[rev-vdW-DF2//r²SCAN+rVV10] Au(111) with 0.9×10¹⁴ Br/cm² on its terrace, etch step *Au + *Br → AuBr(g) (the Au is an adatom, and takes Br from the terrace), lateral cell area of 1.16 nm² (remark: not checked against measurements; a higher saddle may lie on the way; another form of the site takes a further ligand with no barrier; the saddle may be that of another motion): activation energy barrier = -0.01 eV, activation energy of the reverse reaction, measured from the adsorbed products = 0.24 eV, effective activation energy E_a,eff (largest uphill climb from any state to a later one, desorption included) = 2.33 eV
[RPBE] single Co_ad on clean NiSi(010) (standard Pnma setting, b shorter than a and c) (remark: the same calculation in r2SCAN+rVV10 missed its lab check on barriers; functionals disagree on its spin; the thin slab distorts; the surface is metastable, as it has a lower form): activation energy for adatom hopping along the easiest direction = 1.265 eV, E_d (hopping, second easiest direction) = 2.175 eV
[r²SCAN-D4/SMD//B3LYP-D4] Si–O bond cleavage at SiF2-O in the SiF2O(SiH2O) ring (a cluster model of strained SiO2) by HF in aqueous solution, with 3 extra explicit water molecules and 1 M etchant, via an associative route (remark: this method missed its lab check): relative free energy of the product complex (PC) at 25 °C, with the sum of the isolated reactants set to zero = -110.6 kJ mol⁻¹
[rev-vdW-DF2//r²SCAN+rVV10] H-covered 4H-SiC(0001), reaction H* + H* → H2(g) (recombinative desorption) at two neighbouring top atoms (Si-H and Si-H), 0.98 nm² cell (remark: r2SCAN+rVV10 missed its lab check on barriers; a spin crossing wasn't calculated): barrier height = 3.07 eV, maximum uphill energy along the full pathway through desorption, from any state to any later one = 3.13 eV
[r²SCAN] Al3Sc (space group Pm-3m), Mn on Al's site, rich limits set by the pure elements or spontaneous vacancies, ignoring other compounds (remark: not checked against measurements): Mn impurity formation energy in the Al-rich limit, referenced to bulk Mn = 0.31 eV, Mn impurity formation energy in the Sc-rich limit, referenced to bulk Mn = -0.34 eV
[RPBE//r²SCAN+rVV10] otherwise hydrogen-terminated Ge(110) surface, reaction SnCl4(g) → SnCl3* + Cl* (dissociative adsorption) at two bonded surface atoms (bare Ge and bare Ge), 1.36 nm² slab cell (remark: not checked against measurements): reaction energy from separated reactants to product = -1.09 eV
[ωB97M-V//ωB97X-D3(BJ)] electron-impact fragmentation of ZrI2 gas into the cation ZrI⁺ and the atomic anion I⁻ (remark: not checked against measurements): thermochemical reaction threshold ΔE(0 K) = 7.33 eV
[r²SCAN+rVV10] wurtzite-type ZnO with strontium substituted on 33.3% of the cation sites, relaxed lattice parameters and positions (zero stress), one Zn32Sr16O48 SQS, no configurational averaging (remark: not checked against measurements; linear only in small fields; linear only in small strains): squared thickness-mode coupling factor k_t² = 6.9 %
[GGA-PBEsol] tetragonal HfO2 (P42/nmc) whose O sites are 1.56% vacant, uncompensated, lattice-matched to the (111) plane of the polar phase at +2% biaxial strain, in its own lowest-energy orientation, Hf32O63 supercell (remark: not checked against measurements; the tetragonal cell is distorted, and is tetragonal only on average): calculated bandgap energy (counting any defect levels) = 1.6 eV
[LAK on r²SCAN geometries] amorphous mixed oxide of indium, gallium and zinc in the atomic proportions 1:3:2, In atom (neighbours O at 2.06, 2.09, 2.16, 2.22 and 2.28 Å; nearest metal Zn at 3.01 Å; 4.7 Å from the defect) at an O vacancy (charge +1; the missing O was bonded to 2 Ga and 1 Zn; nearest metals Ga at 1.9 Å, Zn at 2.0 Å, Ga at 2.2 Å, Ga at 3.7 Å and Zn at 3.9 Å) (remark: a learned potential made the glass; this form is never the stable one in HSE06): s-orbital spin population in the atom's PAW sphere = 0.001 electrons, α minus β p-electron population in the atom's PAW sphere = 0.001 electrons, n_d↑ − n_d↓ in the atom's PAW sphere = 0.001 electrons
[HSE06-D3(BJ)//r²SCAN+rVV10] dried a-SiO2 substrate with strained Si exposed at the surface and free OH at 1.4 groups/nm², reaction [C2H6N]* + MoCl5 → Cl* + [C2H6N]MoCl4 at a full inhibitor layer of (dimethylamino)trimethylsilane (bound by SiMe3(NMe2) → SiC3H9* + C2H6N*; 0.7 per nm²), lateral cell area: 1.45 nm² (remark: not checked against measurements; one patch of a glass that a learned potential made; the slab has a lower form): transition-state energy referenced to the reactants at infinite separation = 0.61 eV, surface reaction barrier starting from the adsorbed state = 1.61 eV, reaction energy from the separated reactants to the adsorbed products = -0.98 eV, overall energy change of reaction from isolated reactants to isolated products = -0.29 eV
[r²SCAN] amorphous InGaZnO4 of low density (5.24 g/cm³), O atom (bonded to 1 In, 1 Ga and 1 Zn at 1.82 to 2.05 Å), defect-free, quenched sample 7 (remark: such values missed their lab check; a learned potential made the glass): oxygen-17 quadrupolar coupling C_Q = 4.84 MHz, quadrupolar asymmetry parameter η_Q = 0.72